Relaxed structures from a DFT study of CO adsorbed on bare 4H-SiC(11-20)

They can include metastable forms and reference structures, such as a clean host or a free molecule. Learned potentials proposed many of the starting structures, and made any amorphous part.

A slab (C57OSi56), relaxed in r2SCAN+rVV10 with the first 48 atoms held:
114
Lattice="10.6518 0 0 0 10.0683 0 0 0 26" pbc="T T F"
C 5.322 3.176 5
C 10.648 3.176 5
C 0.009 8.21 5
C 5.334 8.21 5
C 3.58 0.685 5.093
C 8.906 0.686 5.093
C 1.751 5.72 5.093
C 7.077 5.72 5.093
Si 0.177 4.915 5.233
Si 5.503 4.915 5.233
Si 5.154 9.95 5.233
Si 10.48 9.95 5.233
Si 3.742 2.418 5.278
Si 9.068 2.418 5.278
Si 1.589 7.452 5.278
Si 6.915 7.453 5.278
Si 2.654 0.008 6.533
Si 7.98 0.009 6.532
C 0.896 0.635 6.545
C 6.222 0.635 6.545
Si 0.884 2.519 6.497
Si 6.21 2.519 6.497
Si 2.677 5.043 6.533
Si 8.003 5.043 6.533
C 4.435 5.669 6.545
C 9.761 5.669 6.545
Si 4.447 7.553 6.497
Si 9.773 7.553 6.497
C 2.646 3.164 6.559
C 7.971 3.164 6.558
C 2.685 8.198 6.559
C 8.011 8.198 6.559
C 3.536 0.614 8.109
C 8.862 0.615 8.109
Si 3.553 2.506 8.117
Si 8.879 2.507 8.117
C 0.009 3.133 8.095
C 5.335 3.133 8.095
Si 0.018 5.021 8.114
Si 5.344 5.021 8.114
C 1.795 5.648 8.109
C 7.121 5.649 8.109
Si 1.778 7.54 8.117
Si 7.104 7.542 8.118
C 5.322 8.167 8.096
C 10.648 8.167 8.095
Si 5.313 10.055 8.114
Si 10.639 10.055 8.114
C 0.879 0.615 9.65
C 6.215 0.621 9.646
Si 0.875 2.513 9.649
Si 6.21 2.515 9.65
C 2.656 3.142 9.642
C 7.984 3.143 9.649
Si 2.664 5.029 9.642
Si 7.996 5.029 9.647
C 4.448 5.647 9.635
C 9.768 5.651 9.644
Si 4.447 7.538 9.623
C 2.67 8.175 9.642
C 8.004 8.178 9.649
Si 2.659 10.062 9.642
Si 7.991 10.065 9.649
Si 9.776 7.544 9.652
Si 5.317 0.01 11.173
C 3.542 0.616 11.175
C 8.846 0.612 11.195
Si 3.552 2.508 11.168
Si 8.861 2.506 11.19
C 5.337 3.122 11.204
C 10.643 3.133 11.196
Si 0.006 5.024 11.184
Si 5.344 5.009 11.17
C 1.778 5.647 11.164
C 7.124 5.642 11.187
Si 1.756 7.537 11.169
Si 7.144 7.528 11.186
C 5.373 8.19 11.165
C 10.634 8.166 11.212
Si 10.628 10.053 11.185
Si 4.392 7.509 12.573
Si 2.639 0.002 12.731
C 0.891 0.633 12.736
C 2.632 3.151 12.704
Si 2.662 5.031 12.732
C 4.427 5.663 12.662
C 2.691 8.197 12.664
Si 7.988 0.013 12.791
C 6.201 0.618 12.798
Si 0.874 2.515 12.786
C 7.955 3.151 12.769
Si 7.992 5.037 12.778
C 9.753 5.668 12.768
C 8.019 8.205 12.779
Si 6.168 2.558 12.859
Si 9.841 7.549 12.868
Si 9.083 2.401 14.033
Si 3.697 2.456 14.031
Si 0.206 4.914 14.052
Si 6.948 7.428 14.06
Si 10.532 9.925 14.089
Si 5.067 9.988 14.058
C 3.516 0.702 14.221
C 8.939 0.661 14.213
Si 5.332 5.066 14.221
C 1.773 5.679 14.174
C 7.018 5.713 14.171
Si 1.868 7.456 14.194
C 0.005 3.168 14.287
C 5.244 3.261 14.32
C 5.209 8.149 14.325
C 0.177 8.201 14.331
C 4.142 7.366 15.026
O 4.428 6.143 15.329
